Calculated properties

Compound; Space group; System; Method; Electron affinity [eV]
monoclinic NaAsS₂(001) surface; C2/c, No. 15; t_film = 11.0 Å; vdW-DF2; 4.24